Simulation summary

Within DFT-r2SCAN, interstitial As in zinc-blende GaAs [F-43m] (charge +1) is found to have a q_Bader(As) for one atom 3.4 Å from the defect center of -0.65 e, a q_Bader(As) averaged over 2 atoms 3.7 Å from the defect center of -0.65 e, a q_Bader(Ga) averaged over 2 atoms 4.1 Å from the defect center of 0.67 e, a q_Bader(As) for one atom 4.2 Å from the defect center of -0.64 e, a q_Bader(Ga) averaged over 2 atoms 4.2 Å from the defect center of 0.65 e and a q_Bader(Ga) for one atom 5.0 Å from the defect center of 0.68 e.